F2Hg (Pnma, No. 62), +2% uniaxial strain parallel to [100]
functional: PBEsol
lowest optical phonon frequency at Γ (imaginary shown as negative): 34.48 cm-1

MgAl2O4 (Cmcm), -0.5% uniaxial strain along [001]
functional: GW (G0W0 from r2SCAN)
calculated Eg^dir: 8.353 eV

GeSiS4 (I-4)
functional: LDA
bulk modulus B0: 28 GPa

LiS4Zr2 (P2/m, No. 10), lattice parameters set to Zr2InS4 values
functional: PBEsol
mean NN distance: 2.630 angstrom
mean bond length between the Li site and its 10 nearest neighbours: 3.334 angstrom

Ag2Ti (P6/mmm, No. 191)
functional: HSE06
density of states within about 0.2 eV of the Fermi energy: 0.539 states/eV per atom
⟨vF⟩: 6.095 10⁵ m/s

Lu3P6YZr2 (Amm2, No. 38)
functional: PBEsol
density of states within about 0.4 eV of the Fermi energy: 0.265 states/eV per atom

WTlOBr4 (C2/m)
functional: r2SCAN+rVV10
lattice parameter along the a axis: 12.97 angstrom
lattice parameter b: 3.782 angstrom
c lattice constant: 7.774 angstrom
density: 6.636 g cm⁻³
mean NN distance: 2.449 angstrom
β (conventional cell): 108.2 degrees

CuO4Zn3 (Pm-3m, No. 221)
functional: rVV10
remark: doubtful: the cell and its end members may not have kept one structure
mixing enthalpy with respect to Fm-3m ZnO and Fm-3m CuO: -0.366 meV/atom

AsNbPTa (Pc, No. 7), +1% biaxial strain parallel to (010)
functional: r2SCAN
maximum first-shell P–neighbour separation r_max: 2.631 angstrom
strain perpendicular to the (010) plane: -0.428 %

CdHg2S5Zn2 (R3m, No. 160)
functional: PET-OMAD-S (machine-learned potential)
remark: without LO-TO splitting
highest optical phonon frequency at Γ: 332 cm-1

CuTa5 (Cmmm, No. 65)
functional: PBEsol+DMFT
long-time d-shell moment in the paramagnet (maximum over sites): 0.009 μ_B
maximum equal-time d-shell moment: 0.493 μ_B
mass enhancement factor: 1.001

AlCoMnTa (F-43m, No. 216), 3 GPa
functional: evGW0@r2SCAN
calculated band gap: 0.26 eV